Calculated properties

Compound & Functional & Remark & Result \\
\hline
MgGeAs₂ (001) [I-42d]/InAs (100) [F-43m] interface & r2SCAN+rVV10 & - & work of separation 1.77 J/m2; dipole-induced energy shift at the interface -0.03 eV \\
I41md NbP(001) on Fm-3m TaN(100) & r2SCAN+rVV10 & the work of separation and contact potential missed their lab checks & work of separation 1.61 J/m2; work function difference (film minus the substrate) 1.40 eV \\
Cs₂TeBr₆ (100) [Fm-3m]/Cu₃VSe₄ (100) [P-43m] interface & r2SCAN+rVV10 & - & work of separation 0.24 J/m2; dipole-induced potential shift at the interface -1.67 eV \\
Pna21 LiB3O5(100) on Fd-3m C(110) & r2SCAN+rVV10 & - & work of separation 0.74 J/m2; dipole-induced potential shift at the interface -0.31 eV \\
LaAlO₃ (01-12) [R-3c]/SrCO₃ (101) [Pnma] interface & r2SCAN+rVV10 & - & work of separation 1.07 J/m2; dipole-induced potential shift at the interface -0.67 eV \\